HISS predicts that a V_Cu^{0} center in Ga9Cu2Sc3 [Immm, orthorhombic] (supercell of 42 atoms) has a density of states N(E) averaged over approximately EF ± 0.4 eV of 0.276 states/eV per atom. HISS gives Ga7CdMg [Imm2, orthorhombic] an average volume per atom of 18.7 Å³ per atom. HSE06 predicts that NpTe(1 1 0) [Fm-3m, cubic] (slab thickness = 8.6 Å) (remark: doubtful: it includes the strain energy of another functional's geometry) has a surface energy per unit area of -0.15 J/m². r²SCAN predicts that a V_Au^{0} center (site 2 of 5) in Ag3Au12Mn [P4/mmm, tetragonal] (supercell of 32 atoms) has a mean outward NN displacement Δr around the defect of -0.032 Å and a greatest distance moved by any host atom of 0.051 Å. PBEsol gives In2BP2As [Cm, monoclinic] a density of states N(E) averaged over approximately EF ± 0.4 eV of 0.059 states/eV per atom. r²SCAN predicts that a Ga_Pd^{0} center (4-fold site) in Ga4Pd3PtCa2 [P-4m2, tetragonal] (30-site supercell, all Δμ = 0 relative to the elemental phases) (remark: doubtful: it includes the strain energy of another functional's geometry) has a formation energy of 1.06 eV. HSE06 predicts that the (110) surface of TiVAl2 [P4/mmm] (7.7 Å film) has a calculated band gap of 0.00 eV. PBEsol predicts that Ti2Se3 [R-3, rhombohedral] has a formation energy of -1.23 eV per atom. optB88-vdW gives PtSn2Se6 [P-31m, trigonal] a directional harmonic mean hole mass ⟨1/mh*⟩⁻¹ of 0.198 m₀, a G_VRH of 17.88 GPa, a Young's modulus (Voigt–Reuss–Hill average) of 45.34 GPa, an elastic stiffness coefficient c11 of 110.2 GPa and an elastic stiffness coefficient c12 of 26.64 GPa. r²SCAN gives a Pb_In center (site 4 of 6) in In6Ag2Au5Sb2 [P1, triclinic] (1/12 substitution) a unit-cell parameter a of 4.547 Å, a b-axis length of 6.688 Å, a cell length c of 12.40 Å, an average bond length at the dopant site (10 nearest neighbors) of 3.186 Å and a relative change in mean atomic volume of 1.056 %. HSE06 gives AlMgSbTe [Cm, monoclinic] an average volume per atom of 31.4 Å³ per atom. PBEsol gives InCoRhSc(1 1 0) [F-43m, cubic] (slab thickness = 8.8 Å) an electron work function of 4.24 eV.